Calculated properties

bare Mo(110), surface Mo atom (bonded to 10 Mo, and to 2 O of the adsorbate; 0.1 Å above the adsorbate-free surface's top heavy atom) beside intact adsorbed hexafluoroacetylacetone (enol), coverage 0.89 per nm² / r2SCAN ΔSCF on r2SCAN+rVV10 geometries (remark: its lab check passed, but had no case like this) / Mo 3d5/2 core-level binding energy relative to EF (calibrated against one experimental peak): 228.01 eV / Mo 3d5/2 binding energy shift relative to the substrate peak: 0.11 eV / Mo 3d5/2 core-level shift excluding final-state screening, relative to the same line of the substrate: 0.27 eV / Mo 3d5/2 XPS shift due to final-state effects, measured from the substrate's own peak: -0.16 eV